{"formula": "CsTl4InAl4Ge5O20", "sg": "P-4", "xc": "r2SCAN, on the structure from HSE06", "electronic permittivity in r2SCAN": 2.84}
{"formula": "Bi2O7TiZr", "sg": "P41, No. 76", "xc": "r2SCAN, on the structure from r2SCANh", "electronic permittivity in r2SCAN": 5.47}
{"formula": "ordered Ga0.5Al0.5Sb0.8As0.2", "sg": "P2, No. 3", "xc": "r2SCAN, on the structure from r2SCANh", "electronic permittivity in r2SCAN": 11.90}
{"formula": "BeCdP4Zn2", "sg": "P21, No. 4", "xc": "r2SCAN, on the structure from r2SCAN", "electronic permittivity in r2SCAN": 13.42}
{"formula": "pyrite-type MgTe2", "sg": "Pa-3, No. 205", "xc": "r2SCAN, on the structure from HSEsol", "electronic permittivity in r2SCAN": 8.74}
{"formula": "ordered Cd0.5Zn0.5As2", "sg": "F222, No. 22", "xc": "r2SCAN, on the structure from r2SCANh", "electronic permittivity in r2SCAN": 13.13}
{"formula": "Ge5Si", "sg": "C2221, No. 20", "xc": "r2SCAN, on the structure from r2SCANh", "electronic permittivity in r2SCAN": 23.64}